DFT results

[r²SCAN] In₃S₄ in C2/m: theoretical density = 4.92 g/cm³, E_hull (compound itself excluded from the hull) = 48 meV/atom, atomization energy per atom = 3.42 eV/atom, total DOS at the Fermi energy = 0.17 per eV per atom
[r²SCAN+rVV10] KAl₃SnP₄ in P3m1: theoretical density = 2.88 g/cm³, E_hull (compound itself excluded from the hull) = 21 meV/atom, atomization energy per atom = 3.93 eV/atom
[r²SCAN+U] Ba3CdCo2O6 in C2: theoretical density = 5.78 g/cm³, E_hull (compound itself excluded from the hull) = 30 meV/atom
[r²SCAN] Os4AlSi3 in P4/mmm: theoretical density = 14.13 g/cm³, E_hull (compound itself excluded from the hull) = 1 meV/atom, atomization energy per atom = 6.64 eV/atom, total DOS at the Fermi energy = 0.29 per eV per atom
[r²SCAN+rVV10] CsAu₃Ga₄ in P4/mmm: theoretical density = 8.84 g/cm³, E_hull (compound itself excluded from the hull) = 78 meV/atom, atomization energy per atom = 3.26 eV/atom, total DOS at the Fermi energy = 0.32 per eV per atom
[r²SCAN] Nd₄Zn₁₂PbSnGe₄ in Pm: theoretical density = 7.61 g/cm³, E_hull (compound itself excluded from the hull) = 60 meV/atom, total DOS at the Fermi energy = 0.16 per eV per atom
[r²SCAN+rVV10] KBa2SrPOTe in Imm2: theoretical density = 4.24 g/cm³, atomization energy per atom = 4.15 eV/atom
[r²SCAN+rVV10] Ag3CdIn4 in I4/mmm: theoretical density = 8.92 g/cm³, E_hull (compound itself excluded from the hull) = 82 meV/atom, atomization energy per atom = 2.64 eV/atom, total DOS at the Fermi energy = 0.30 per eV per atom
[r²SCAN+U+rVV10] Ni6GeO8 in Fm-3m: theoretical density = 6.38 g/cm³, E_hull (compound itself excluded from the hull) = 14 meV/atom
[r²SCAN] La₂Mg in I4/mmm: theoretical density = 4.93 g/cm³, atomization energy per atom = 3.28 eV/atom, total DOS at the Fermi energy = 0.69 per eV per atom
[r²SCAN] Ag₂MgGeS₄ in I4̄2m: theoretical density = 4.09 g/cm³, E_hull (compound itself excluded from the hull) = 23 meV/atom, atomization energy per atom = 3.53 eV/atom
[r²SCAN] Ge₇Te₈ in P3̄m1: theoretical density = 5.67 g/cm³, E_hull (compound itself excluded from the hull) = 31 meV/atom, atomization energy per atom = 3.05 eV/atom, total DOS at the Fermi energy = 0.18 per eV per atom
[r²SCAN+rVV10] RuTeS in P2₁3: theoretical density = 7.88 g/cm³, E_hull (compound itself excluded from the hull) = 64 meV/atom, atomization energy per atom = 4.60 eV/atom
[GGA-PBEsol] KCa₃N₁₂ in P6/mmm: theoretical density = 2.59 g/cm³, E_hull (compound itself excluded from the hull) = -7 meV/atom, total DOS at the Fermi energy = 0.47 per eV per atom
[r²SCAN+rVV10] Na₉RhSi₆O₁₈ in R3c: theoretical density = 3.29 g/cm³, E_hull (compound itself excluded from the hull) = 23 meV/atom, atomization energy per atom = 5.34 eV/atom
[r²SCAN] TmTa₅B₁₂ in P6/mmm: theoretical density = 11.83 g/cm³, total DOS at the Fermi energy = 0.267 per eV per atom
[r²SCAN+U] Ni₆CrO₈ in Fm3̄m: theoretical density = 6.10 g/cm³, E_hull (compound itself excluded from the hull) = 44 meV/atom
[r²SCAN] BeGe₃O₇ in Cmcm: theoretical density = 5.24 g/cm³, E_hull (compound itself excluded from the hull) = 182 meV/atom, atomization energy per atom = 5.06 eV/atom
[r²SCAN] Al₃SiCN₃ in Pmn2₁: theoretical density = 3.24 g/cm³, E_hull (compound itself excluded from the hull) = 120 meV/atom, atomization energy per atom = 5.86 eV/atom
[r²SCAN] Li4Mn2As3 in Imm2: theoretical density = 3.68 g/cm³, E_hull (compound itself excluded from the hull) = 43 meV/atom, atomization energy per atom = 3.05 eV/atom, total DOS at the Fermi energy = 0.23 per eV per atom
[r²SCAN+rVV10] Ta₂WSi₆ in I4/mmm: theoretical density = 9.39 g/cm³, E_hull (compound itself excluded from the hull) = 51 meV/atom, atomization energy per atom = 6.38 eV/atom, total DOS at the Fermi energy = 0.20 per eV per atom
[r²SCAN+U] YCuO₃ in Pnma: theoretical density = 5.89 g/cm³, E_hull (compound itself excluded from the hull) = 63 meV/atom
[r²SCAN+rVV10] AgAt in F-43m: theoretical density = 7.03 g/cm³, E_hull (compound itself excluded from the hull) = 60 meV/atom
[r²SCAN] Y2CF2 in P-3m1: theoretical density = 5.15 g/cm³, E_hull (compound itself excluded from the hull) = -105 meV/atom, atomization energy per atom = 6.23 eV/atom
[r²SCAN] L12 Ni₃Pd: theoretical density = 9.99 g/cm³, E_hull (compound itself excluded from the hull) = 44 meV/atom, atomization energy per atom = 4.48 eV/atom, total DOS at the Fermi energy = 1.24 per eV per atom
[HSE] IrB2 in Pmmn: theoretical density = 12.60 g/cm³
[r²SCAN] LiCaMgAlS4 in Pc: theoretical density = 2.07 g/cm³, E_hull (compound itself excluded from the hull) = 76 meV/atom, atomization energy per atom = 4.29 eV/atom
[r²SCAN] Hf4InGaC2 in Pmma: theoretical density = 11.31 g/cm³, E_hull (compound itself excluded from the hull) = 34 meV/atom, atomization energy per atom = 6.56 eV/atom, total DOS at the Fermi energy = 0.25 per eV per atom
[r²SCAN+rVV10] hafnium titanate in P1̄: theoretical density = 7.48 g/cm³, E_hull (compound itself excluded from the hull) = 12 meV/atom, atomization energy per atom = 7.44 eV/atom; vs observed: HfTiO4 (Pbcn): density 7.21 g/cm³
[r²SCAN+rVV10] (B₃P₄H₁₆)(BF₄) in P1: theoretical density = 1.45 g/cm³, E_hull (compound itself excluded from the hull) = 0 meV/atom, atomization energy per atom = 3.57 eV/atom
[r²SCAN] ZnZrN2 in Pna21: theoretical density = 5.66 g/cm³, atomization energy per atom = 5.25 eV/atom
[r²SCAN] Ca2PbGe2SiO9 in P-1: theoretical density = 4.83 g/cm³, E_hull (compound itself excluded from the hull) = 8 meV/atom, atomization energy per atom = 5.45 eV/atom